First-principles data

formula & case & functional & remark & log10 of the forward rate constant from the adsorbed state (s⁻¹) at 250 °C \\
\hline
methylated amorphous SiO₂ with 2.8 × 10¹⁴ Si-CH₃/cm² and 1.4 × 10¹⁴ OH/cm² (SiOCH model) & reaction O-H* + Ru(EtCp)2 → O-Ru(EtCp)* + EtCpH (Ru(EtCp)2 = bis(ethylcyclopentadienyl)ruthenium) at a full inhibitor layer of butyltrihydroxysilane (bound by Si(nBu)(OH)3 → SiC4H11O3* + H*; 2.8 per nm²), 1.45 nm² supercell, gas pressure 10 Pa & transition-state theory on rev-vdW-DF2//r²SCAN+rVV10 & not checked against measurements; a higher saddle may lie on the way; a lower path may exist; one patch of a glass that a learned potential made; the slab may have a lower form; with estimated vibrations & -27.2 \\
amorphous Si₃N₄ with surface densities of 4.3 NH₂ and 4.3 NH per nm² & reaction N-H* + Ru(tmm)(CO)3 → N-Ru(CO)3(tmm·H)* (Ru(tmm)(CO)3 = tricarbonyl(trimethylenemethane)ruthenium) at a full inhibitor layer of butyltrihydroxysilane (bound by Si(nBu)(OH)3 + NH2* → SiC4H11O3* + NH3; 3.4 per nm²), less one molecule per cell,, 1.16 nm² supercell, gas pressure 10 Pa & transition-state theory on rev-vdW-DF2//r²SCAN+rVV10 & not checked against measurements; its edge-sharing tetrahedra may be unusually reactive; one patch of a glass that a learned potential made; the reference layer relaxed to a lower form; the slab has a lower form; with estimated vibrations & -6.9 \\